r2SCAN+D4+SOC gives Mg2HgZn2Se5 in I-4m2 (at a pressure of 1 GPa) a mean atomic volume of 25 Å³ per atom.
DFT-HSE06 predicts that Pb2SeS in C2/m has a ΔHf of -0.6 eV atom⁻¹.
DFT-PBEsol gives GeP2 (germanium diphosphide) in Pa-3 (at a pressure of 8 GPa) (remark: without LO-TO splitting) a highest optical phonon frequency at Γ of 495 cm⁻¹.
HISS gives HgCd3S3Te in R3m a theoretical Eg^dir of 0.500 eV.
BEEF-vdW predicts that LaCu2Zn2 in I4/mmm (remark: without LO-TO splitting) has a highest optical phonon frequency at Γ of 186 cm⁻¹.
DFT-HSE06 gives ZnAl3 in P-6m2 a mean atomic volume of 16 Å³ per atom.
rVV10 gives monoclinic diarsenic triselenide in P2_1/c a frequency of the lowest Γ-point optical mode (negative values denote imaginary frequencies) of 15.15 cm⁻¹.
DFT (LDA) predicts that Ir3CuAl4 in P4/mmm (remark: doubtful: it includes the strain energy of another functional's geometry) has a ΔHf of -0.8 eV atom⁻¹.
AM05 predicts that SrPtAs in P-6m2 has a near-Fermi-level density of states (DOS, window half-width ≈ 0.2 eV) of 0.489 states/eV per atom, an average Fermi velocity of 5.917 10⁵ m/s and a relative total energy (P63/mmc phase taken as zero) of -4.15 meV atom⁻¹.
DFT-HSE06 gives Ni5ZnAl2 in Cmmm (remark: doubtful: it includes the strain energy of another functional's geometry) a ΔHf of -0.5 eV atom⁻¹.
DFT-r2SCAN gives YSeF in P63mc (remark: without LO-TO splitting) a highest optical phonon frequency at Γ of 307 cm⁻¹.
DFT-r2SCAN gives Rb4I3BrF4 in Amm2 (+0.5% uniaxial deformation along [001]) a frequency of the lowest Γ-point optical mode (negative values denote imaginary frequencies) of 28.60 cm⁻¹, a mean clamped-ion dielectric constant of 2.817 and a direction-averaged n(0) of 1.679.